First-principles data

Within r2SCAN, scandium gold oxide (ScAuO<sub>2</sub>) [P6<sub>3</sub>/mmc] is found to have a D<sub>calc</sub> of 8.241 g/cm³, an average nearest-neighbor distance ⟨d<sub>NN</sub>⟩ of 2.063 Å, an a-axis lattice constant of 3.237 Å, a c lattice constant of 12.17 Å and an avg. NN distance at the Au site (2 neighbors) of 2.044 Å.
Within r2SCAN, SiZrCN [R3m] is found to have a D<sub>calc</sub> of 5.888 g/cm³, an average nearest-neighbor distance ⟨d<sub>NN</sub>⟩ of 2.091 Å, an a-axis lattice constant of 3.020 Å, a c lattice constant of 15.57 Å and an avg. NN distance at the Si site (6 neighbors) of 2.047 Å.
Within r2SCAN, the Mo-Co-Al compound MoCoAl<sub>5</sub> [P4/mmm] is found to have a D<sub>calc</sub> of 4.646 g/cm³, an average nearest-neighbor distance ⟨d<sub>NN</sub>⟩ of 2.504 Å, an a-axis lattice constant of 4.052 Å, a c lattice constant of 6.308 Å and an avg. NN distance at the Mo site (12 neighbors) of 2.787 Å.
scandium cadmium aluminum oxide (ScCdAlO<sub>4</sub>) [R3m] was studied in r2SCAN, where its D<sub>calc</sub> equals 4.998 g/cm³, its average nearest-neighbor distance ⟨d<sub>NN</sub>⟩ equals 1.971 Å, its a-axis lattice constant equals 3.283 Å, its c lattice constant equals 26.51 Å and its avg. NN distance at the Cd site (4 neighbors) equals 2.152 Å.
Within PBEsol, the Nb-Ir-Cu-Pt compound NbIrCuPt [Pmmm] is found to have a D<sub>calc</sub> of 15.64 g/cm³, an average nearest-neighbor distance ⟨d<sub>NN</sub>⟩ of 2.678 Å, an a-axis lattice constant of 3.727 Å, a unit cell dimension b of 3.846 Å, a c lattice constant of 4.027 Å and an avg. NN distance at the Cu site (12 neighbors) of 2.735 Å.
hafnium vanadium carbide (Hf<sub>3</sub>VC<sub>4</sub>) [Pmmm] was studied in r2SCAN, where its D<sub>calc</sub> equals 11.32 g/cm³, its average nearest-neighbor distance ⟨d<sub>NN</sub>⟩ equals 2.232 Å, its a-axis lattice constant equals 3.202 Å, its unit cell dimension b equals 4.538 Å, its c lattice constant equals 6.404 Å and its avg. NN distance at the V site (6 neighbors) equals 2.223 Å.
CdGeN2 [R-3m] was studied in r2SCAN, where its D<sub>calc</sub> equals 5.431 g/cm³, its average nearest-neighbor distance ⟨d<sub>NN</sub>⟩ equals 1.866 Å, its a-axis lattice constant equals 3.649 Å, its c lattice constant equals 16.95 Å and its avg. NN distance at the Ge site (2 neighbors) equals 1.690 Å.
the Ga-Sn compound GaSn [C2/m] was studied in PBEsol, where its D<sub>calc</sub> equals 6.881 g/cm³, its average nearest-neighbor distance ⟨d<sub>NN</sub>⟩ equals 3.032 Å, its a-axis lattice constant equals 5.748 Å, its unit cell dimension b equals 3.203 Å, its c lattice constant equals 5.419 Å and its conventional-cell β equals 114.3 deg.
Within r2SCAN, Li2BaSrSb2 [P-3m1] is found to have a D<sub>calc</sub> of 4.443 g/cm³, an average nearest-neighbor distance ⟨d<sub>NN</sub>⟩ of 3.052 Å, an a-axis lattice constant of 4.867 Å, a c lattice constant of 8.789 Å and an avg. NN distance at the Sr site (12 neighbors) of 3.453 Å.
Within PBEsol, Ag<sub>2</sub>HgSnSTe<sub>3</sub> [Cm] (P = 8 GPa) is found to have a D<sub>calc</sub> of 8.178 g/cm³, an average nearest-neighbor distance ⟨d<sub>NN</sub>⟩ of 2.539 Å, a shortest center-to-vertex distance in the S coordination polyhedron of 2.409 Å, a distance from sulfur to the furthest atom in its first coordination sphere of 3.004 Å and a volumetric change of -20.52 %.
aluminum zirconium oxide (Al<sub>2</sub>ZrO<sub>5</sub>) [Cmcm] was studied in r2SCAN, where its D<sub>calc</sub> equals 4.193 g/cm³, its average nearest-neighbor distance ⟨d<sub>NN</sub>⟩ equals 1.883 Å, its a-axis lattice constant equals 3.633 Å, its unit cell dimension b equals 9.535 Å, its c lattice constant equals 10.30 Å and its avg. NN distance at the Zr site (6 neighbors) equals 2.098 Å.
Within r2SCAN, the Ta-Mn compound Ta<sub>2</sub>Mn [P2<sub>1</sub>/m] is found to have a D<sub>calc</sub> of 14.80 g/cm³, an average nearest-neighbor distance ⟨d<sub>NN</sub>⟩ of 2.529 Å, an a-axis lattice constant of 2.834 Å, a unit cell dimension b of 4.378 Å, a c lattice constant of 7.541 Å and a conventional-cell β of 90.93 deg.
Sc3Zn2Al [P-3m1] was studied in r2SCAN, where its D<sub>calc</sub> equals 4.313 g/cm³, its average nearest-neighbor distance ⟨d<sub>NN</sub>⟩ equals 2.877 Å, its a-axis lattice constant equals 4.733 Å, its c lattice constant equals 5.807 Å and its avg. NN distance at the Al site (8 neighbors) equals 2.916 Å.
the Y-Zn-Cd-In compound Y<sub>3</sub>ZnCd<sub>2</sub>In<sub>6</sub> [C2/m] was studied in r2SCAN, where its D<sub>calc</sub> equals 7.360 g/cm³, its average nearest-neighbor distance ⟨d<sub>NN</sub>⟩ equals 3.182 Å, its a-axis lattice constant equals 11.11 Å, its unit cell dimension b equals 6.457 Å, its c lattice constant equals 7.839 Å and its conventional-cell β equals 90.38 deg.
K4InI5 [I4/m] was studied in r2SCAN, where its D<sub>calc</sub> equals 3.397 g/cm³, its average nearest-neighbor distance ⟨d<sub>NN</sub>⟩ equals 3.531 Å, its a-axis lattice constant equals 11.20 Å, its c lattice constant equals 7.065 Å and its average distance between I and its 6 nearest neighbours equals 3.538 Å.
gold indium fluoride (Au<sub>5</sub>InF<sub>8</sub>) [I-4m2] was studied in PBEsol, where its D<sub>calc</sub> equals 10.19 g/cm³, its average nearest-neighbor distance ⟨d<sub>NN</sub>⟩ equals 2.180 Å, its a-axis lattice constant equals 6.859 Å, its c lattice constant equals 8.671 Å and its d<sub>avg</sub> (Au site to first-shell neighbours) equals 2.833 Å.